crystal & space group & case & theory & result \\
\hline
Ca9 N1 & P-3m1, no. 164 & spin-unpolarized & r2SCAN meta-GGA & volume 36.4 Å3/atom \\
Rb2K3TlCd2Ga2Se8 & P21 & temperature: 300 & r2SCAN meta-GGA & lattice contribution to the c-axis thermal conductivity at 300 K from Boltzmann transport theory at the r2SCAN level 0.23 W m⁻¹ K⁻¹ \\
Br8 Pb1 Tl6 & R-3, no. 148 & - & r2SCAN+rVV10 & net magnetic moment μ 0.00 Bohr magnetons per atom \\
Be1 C2 V2 & P6₃/mmc, no. 194 & - & r2SCAN meta-GGA & maximum magnetic moment on an individual atom 0.40 Bohr magnetons; μ0M 0.00 T; abs(P(EF)) 0.00 %; energy change from FM to the most stable non-FM ordering -4 meV per magnetic atom \\
F1 N2 Ti2 & I4/mmm, no. 139 & - & r2SCAN meta-GGA & crystallographic density Dx 4.51 g/cm³; decomposition energy (negative if stable) -27 meV per atom; E_coh per atom 6.28 eV atom⁻¹; density of states at the Fermi level 0.39 per eV per atom \\
Ga1 O3 Sc1 & P6₃cm, no. 185 & - & Boltzmann equation in r2SCAN & relative coherence contribution to the lattice thermal conductivity at 300 K (BTE, r2SCAN) 6.24 %; lattice thermal conductivity anisotropy κ_max/κ_min at 300 K (r2SCAN) 1; smallest principal value of the lattice thermal conductivity tensor at 300 K calculated with the r²SCAN functional 12.78 W m⁻¹ K⁻¹; r2SCAN average phonon linewidth-to-frequency ratio at 300 K 1.7 %; directionally averaged lattice thermal conductivity κL at 300 K from the r2SCAN phonon BTE 12.94 W m⁻¹ K⁻¹ \\
Bi1 I1 Sr2 & Fd-3m, no. 227 & - & r2SCAN+rVV10 & E_f -1.47 eV atom⁻¹ \\
Be1 O4 Se1 & P3₁21, no. 152 & - & HSE06 hybrid DFT & calculated energy band gap 6.27 eV \\
Li2Cu5Zn5 & P3m1 & - & r2SCAN meta-GGA & volume 12.5 Å3/atom \\
Cd3 Mg1 Sb8 & C222, no. 21 & - & HSE06 hybrid DFT & calculated energy band gap 0.72 eV \\
C2 F6 O2 & C2, no. 5 & - & r2SCAN+rVV10 & E_f -1.59 eV atom⁻¹ \\
Al1 In1 Y1 & P6₃/mmc, no. 194 & (11-28)-oriented surface & r2SCAN meta-GGA & work function Φ 3.70 eV \\